{"formula": "pristine Ni(111)", "case": "ordered monolayer of the amine C18H39N (R-NH2 → RNH2*, R = octadecyl), Γ = 5.5 molecules nm⁻², 2/cell", "xc": "optB88-vdW on rev-vdW-DF2 geometries", "remark": "this kind of calculation missed its lab check; such changes were mostly too negative; noisy by about 0.05 eV", "ΔΦ [eV]": -3.37}
{"formula": "monoclinic zirconium(IV) oxide", "sg": "P2₁/c", "case": "complex formed by an O monovacancy and Nb on the Zr site (V_O–Nb_Zr), charge +2, spin 1/2, on the O site with 3 Zr at a mean 2.09 Å, about C1 symmetry, nucleus: O with 1 Nb at 1.93 Å and 2 Zr at 2.18 to 2.24 Å, 1.93 Å from the atom with the most spin", "xc": "r2SCAN on HSE06 geometries", "remark": "in a test radical the isotropic part was over 25% off the all-electron value", "isotropic ¹⁷O HFCC [MHz]": 1.29, "axial component of the ¹⁷O hyperfine tensor, (A∥ − A_iso)/2 [MHz]": -2.84}
{"formula": "the gas-phase dissociative ionization e⁻ + SbH(NEtMe)2 → Sb(NEtMe)2⁺ + H + 2 e⁻", "xc": "r2SCAN-D4//ωB97X-D3(BJ)", "remark": "not checked against measurements", "thermodynamic threshold (T = 0 K) [eV]": 8.42}
{"formula": "non-crystalline La₂Si₂O₇", "case": "reaction Si-O + H2 → Si-H + H-O of one molecule with one Si-O bond, one scissile bond of 1.64 Å chosen for a low-energy product, 4 O around the attacked Si, 1 Si and 2 La around the leaving O at 96° and 108° to the scissile bond", "xc": "r2SCAN+rVV10", "remark": "a learned potential made the glass", "calculated E_LUMO − E_HOMO at Γ for the starting cell without the molecule [eV]": 4.51, "calculated supercell band gap at Γ with the unreacted molecule nearby [eV]": 4.61, "calculated Γ-point electronic gap of the cell in the reaction's final state [eV]": 4.69}
{"formula": "the reaction CH3CH2OH* → CH2CH2OH* + H* on Rh(111) precovered with 1.9 (EtCp) per nm²", "case": "1.57 nm² cell", "xc": "harmonic transition-state theory on optB88-vdW//rev-vdW-DF2", "remark": "the same calculation in rev-vdW-DF2 missed its lab check on clean surfaces' barriers; any barrier to entering the layer is left out", "log10(reaction probability per collision from the gas) at 300 °C, site blocking by the layer ignored": -5.0}
{"formula": "Ag_1 on clean NiAl(110)", "xc": "r2SCAN+rVV10", "remark": "this method missed its lab check on barriers", "hopping diffusion barrier E_hop along the lowest-barrier direction [eV]": 0.320, "hopping diffusion barrier along the second easiest direction [eV]": 0.326}
{"formula": "Al-precovered Mo(110) (14.3 Al per nm²) with adsorbed MoCl₅", "case": "1.12 nm² surface supercell", "xc": "rev-vdW-DF2", "remark": "this method missed its lab check on clean surfaces; it may split as it lands", "adsorption energy ΔE_ads (exothermic negative) [eV]": -4.27}
{"formula": "CH₃CH(CH₃)OH* → CH₃CH(CH₂)OH* + H* step on the (0001) facet of Ru precovered with 1.3 hfac per nm²", "case": "1.59 nm² cell, hfac: hexafluoroacetylacetonate", "xc": "harmonic transition-state theory on r2SCAN+rVV10//rev-vdW-DF2", "remark": "the same calculation in rev-vdW-DF2 missed its lab check on clean surfaces' barriers; may be too fast, as any rise to the separated fragments isn't counted", "log10 k_fwd (s⁻¹) at 200 °C": 7.2, "log10 k_fwd (s⁻¹) at 300 °C": 8.0, "log10 k_fwd (s⁻¹) at 400 °C": 8.6}